Calculated properties

When Au₅CuSn₆ (space group P3̄m1, No. 164) is calculated with PBE, the volume per atom is 22.9 Å3/atom.
When Ru₃RhCo₂Al₆ (space group Cm, No. 8) ((001)-plane biaxial strain: -3.6%) is calculated with PBEsol, the volume per atom is 12.0 Å3/atom.
When ScGaO₃ (space group R3c, No. 161) is calculated with revPBE, the volume per atom is 11.2 Å3/atom.
We ran r2SCAN on LaAgO₃ (space group R3̄c, No. 167) (input structure in space group R3c) and found that its volume per atom is 13.5 Å3/atom.